Calculated properties

HSE predicts that Sb substituting for S (site 6 of 6) in Cd4Hg3S6Se (space group P1) (1 in 12) (remark: doubtful: the moment doesn't fit the electron count, so bands are partly filled on this k-mesh) has a calculated widest DOS gap near the Fermi level E_F of 0.331 eV, a calculated ε(lowest unoccupied) − ε(highest occupied) of 0.000 eV, a total spin moment per cell of 0.500 μ_B and a largest single-site spin moment (m_max) of 0.167 μ_B.